DFT results

| Formula | Symmetry | Case | Functional | Remark | Result |
|---|---|---|---|---|---|
| vaporization of solid MoOF₄ to MoOF₄(g) | - | chain structure, P21/c, Z = 8 (primitive cell) | rev-vdW-DF2 | this method missed its lab check on differences between like compounds | vibrational zero-point energy of the vapour relative to the solid -2.8 kJ/mol |
| non-crystalline GeO₂ | - | reaction Ge-O + H2O → Ge-OH + H-O of one molecule with one Ge-O bond, for one representative 1.75 Å Ge–O bond, attacked Ge coordinated by 4 O, leaving O by 2 Ge, Ge–O–Ge angle 132° | r2SCAN on r2SCAN+rVV10 geometries | not checked against measurements; a learned potential made the glass; other bonds change too | pre-reaction complex (PRC) formation energy from the free gas molecule and the empty glass host -0.48 eV |
| homogeneous gas reaction in which TaF₅ and SiH₂Cl₂ swap ligands to yield TaHF₄ and SiHCl₂F | - | - | ωB97M-V//ωB97X-D3(BJ) | not checked against measurements | enthalpy of the singlet transition state relative to the separated reactants at 298 K 58.9 kJ/mol |
| La7Rh3 | P63mc | r2SCAN structure | LAK | - | ballistic conductance per unit area across the (0001) plane 0.291 ×10¹⁵ S/m²; ballistic conductance per unit area across the (101̄0) plane 0.240 ×10¹⁵ S/m²; ballistic conductance per unit area across the (112̄0) plane 0.241 ×10¹⁵ S/m²; ballistic conductance per unit area across the (101̄1) plane 0.281 ×10¹⁵ S/m² |
| gaseous Fe(OH) | - | name: hydroxoiron | ωB97M-V//ωB97X-D3(BJ) | - | Fe 4s character of the excess-electron orbital in the relaxed anion 76 %; Fe 3d character of the excess-electron orbital in the relaxed anion 14 %; excess-electron MO fraction outside the free atoms' occupied AO shells (optimized anion) 8 %; r_rms (added-electron orbital, anion at its optimized geometry) 2.1 Å |
| an antiparallel bilayer of PtSe2 in AbC AcB stacking | - | under a vertical pressure of 8 GPa, sites lettered from the bottom, anions in capitals | rev-vdW-DF2 | not checked against measurements | calculated band gap 0.27 eV |
| wurtzite gallium nitride | P6₃mc | silver on the gallium site (Ag_{Ga}), charge state -2, free-carrier scattering neglected, defect concentration 1 × 10²⁰ cm⁻³ | r2SCAN + T-matrix and Boltzmann transport | this method missed its lab check on dopants that give free carriers | average inverse relaxation time for phonon-defect scattering at 1 THz (mass term only) 0.014 ns⁻¹; average inverse relaxation time for phonon-defect scattering at 1.5 THz (mass term only) 0.079 ns⁻¹; average inverse relaxation time for phonon-defect scattering at 2 THz (mass term only) 0.29 ns⁻¹; average inverse relaxation time for phonon-defect scattering at 3 THz (mass term only) 2.5 ns⁻¹; average inverse relaxation time for phonon-defect scattering at 4 THz (mass term only) 21 ns⁻¹; average inverse relaxation time for phonon-defect scattering at 6 THz (mass term only) 17 ns⁻¹ |
| Ti_Zn substitutional defect at the 180° DW on (213̄0) in wz-ZnO | - | kinked IDB*, kink spacing 2½ cells, migrating by kink motion, charge state +2, one defect per 89 Å² of wall | r2SCAN on r2SCAN+rVV10 geometries | not checked against measurements; uncorrected for its images' field, which can attract the wall | energy barrier for the domain wall to step through the defect in the easier direction 0.202 eV; ΔE‡ of the domain-wall step through the defect, harder direction 0.208 eV; E_a for domain-wall motion past the defect (overall, easy direction) 0.630 eV; maximum cumulative energy rise as the domain wall passes the defect, harder direction 0.631 eV |
| CF on (1×1)-H/Ru(0001), H at fcc sites | - | undissociated, 0.99 molecules/nm² | vdW-DF2 | at best metastable, as a reacted form is lower in r2SCAN+rVV10; a bond of the surface opens | min. d(C–Ru), adsorbate C to surface Ru 2.04 Å |
| fluorinated rutile SnO₂(110) (9.3 F/nm²) | - | ligand transfer F* + SiCl4 → Cl* + SiFCl3, which hands Cl to a top Sn atom (originally bonded to 5 O and 1 F), 1.29 nm² surface cell | r2SCAN+rVV10 | not checked against measurements; sensitive to the slab's thickness | adsorption energy E_ads prior to reaction, with negative values for exothermic adsorption -0.45 eV; net reaction energy including product desorption, relative to the separated reactants -0.77 eV; energy of the adsorbed products relative to the separated reactants, before desorption -1.22 eV; energy change on desorption of the gaseous product 0.46 eV |
| breakdown of CF₃C(O)CC(CF₃)O already adsorbed on iridium (111) into CC(CF₃)O* and CF₃CO* | - | - | harmonic transition-state theory on r2SCAN+rVV10//rev-vdW-DF2 | the same calculation in rev-vdW-DF2 missed its lab check on barriers | decadic logarithm of the forward rate coefficient in s⁻¹ at 200 °C 7.4; decadic logarithm of the forward rate coefficient in s⁻¹ at 300 °C 8.3; decadic logarithm of the forward rate coefficient in s⁻¹ at 400 °C 9.0; log₁₀(k_−1/s⁻¹), reverse step, per site with θ = 1 for each reacting adsorbate, T = 300 °C 5.1 |
| wurtzite aluminum nitride | - | cadmium on the aluminum site (Cd_{Al}), total spin moment of 2 μB in the +1 charge state and 1 μB in the 0 charge state | r2SCAN + one-dimensional multiphonon theory with HSE06 coupling | other routes probably dominate; such values missed their lab check badly, and real capture can be far faster | direct nonradiative multiphonon hole capture cross section at T = 300 K, initial charge state 0 4.6e-19 cm² |
| 3C-silicon carbide | F4̄3m | platinum on the carbon site (Pt_{C}), charge state +1, 1 unpaired electron, free-carrier scattering neglected, defect concentration 1 × 10²⁰ cm⁻³ | HSE06 (partly with r2SCAN force constants) + T-matrix and Boltzmann transport | the same calculation in r2SCAN missed its lab check on dopants that give free carriers; the defect's scattering is probably a little low; leaves out scattering by the defect's spin or reorientation; from a small supercell, whose images affect the defect strongly | mean defect scattering rate of 2 THz phonons 13 ns⁻¹; mean defect scattering rate of 3 THz phonons 880 ns⁻¹; mean defect scattering rate of 4 THz phonons 70 ns⁻¹; mean defect scattering rate of 6 THz phonons 49 ns⁻¹; mean defect scattering rate of 8 THz phonons 110 ns⁻¹; mean defect scattering rate of 12 THz phonons 130 ns⁻¹ |
| gas-phase dissociative ionization e⁻ + SiI(OMe) → SiI⁺ + OCH3 + 2 e⁻ | - | - | ωB97M-V//ωB97X-D3(BJ) | not checked against measurements | reaction threshold energy from thermochemistry at 0 K 11.79 eV |
| bare Cu(111) vs. methylated a-SiO₂ as a SiOCH model (2.8 nm⁻² Si-CH₃, 1.4 nm⁻² OH) | - | initial uptake of pentakis(dimethylamido)tantalum with no inhibitor, precursor partial pressure 10 Pa | transition-state theory on r2SCAN+rVV10 (no better than guessing on published processes) | this method missed its lab check on sticking probabilities; first steps on ideal surfaces, not a film's selectivity; one patch of a glass that a learned potential made; the slab may have a lower form; this approach missed its lab check on selectivity; uptake on Cu(111) may be too high | log10[uptake rate on Cu(111) / uptake rate on SiOCH] at 150 °C 0.0; log10[uptake rate on Cu(111) / uptake rate on SiOCH] at 250 °C 0.0; log10[uptake rate on Cu(111) / uptake rate on SiOCH] at 350 °C -0.2 |
| gas-phase dissociative electron attachment e⁻ + C2HF3 → CF2=CH + F⁻ | - | parent molecule: trifluoroethylene | r2SCAN-D4//ωB97X-D3(BJ) | not checked against measurements | reaction threshold energy from thermochemistry at 0 K 1.70 eV |